Simulation summary

collision theory for hard spheres 5 Å across run on homogeneous gas reaction in which InH2(CH3) and BH3 swap ligands to yield InH3 and BH2CH3 (remark: not checked against measurements; no saddle was found, and the real rate may be far lower) finished: log10 of an upper bound on the rate constant in cm³ molecule⁻¹ s⁻¹ (100 °C, high-pressure limit) = -9.2, log10 of an upper bound on the rate constant in cm³ molecule⁻¹ s⁻¹ (200 °C, high-pressure limit) = -9.2, log10 of an upper bound on the rate constant in cm³ molecule⁻¹ s⁻¹ (300 °C, high-pressure limit) = -9.1, log10 of an upper bound on the rate constant in cm³ molecule⁻¹ s⁻¹ (400 °C, high-pressure limit) = -9.1